Computed values

At the r2SCAN level, interstitial C at the (011) twin grain boundary in C54-phase TiSi₂ (one solute atom per 1.13 nm², with a the shortest axis and c the longest) (remark: not checked against measurements; the fracture surfaces are metastable) shows a solute-induced change in the work of separation per solute atom in the Rice-Wang model, solute staying where cleavage leaves it (negative = embrittling) of -1.36 eV, a solute-induced change in work of separation, without solute migration to a more stable surface site of -0.19 J m⁻² and an energy to move an interstitial solute from bulk TiSi₂ to the free surface, solute as found on cleavage (negative if bound) of -1.50 eV.
According to rev-vdW-DF2, Ti(CH₃)I₃* on Al-terminated Al₃Ti(110) has a q_Bader(ads) of -1.47 e, a work-function difference between the surface with and without the adsorbate, one adsorbate per 1.4 nm² of 0.10 eV and a largest harmonic frequency of the adsorbed species of 2994 1/cm.
According to r2SCAN+rVV10, the tetragonal (P42/nmc) phase of Hf₀.₂₅Zr₀.₇₅O₂ doped with Y on 12.5% of cation sites, with 3.12% of the O sites vacant for charge compensation (stress-free, one quasi-random Zr21Hf7Y4O62 cell) (remark: not checked against measurements; the tetragonal cell is distorted, and is tetragonal only on average) has a short lattice constant of the pseudocubic cell of 5.122 Å, an intermediate pseudocubic lattice constant of 5.123 Å and a pseudocubic long-axis length of 5.148 Å.
At the r2SCAN level, the P_Al defect in corundum (Al₂O₃) (charge -4, atom: P with 2 O at 1.81 to 2.05 Å and 2 Al at 2.23 to 2.27 Å, part of the defect) shows a ground-state Bader charge of P of -0.67 e.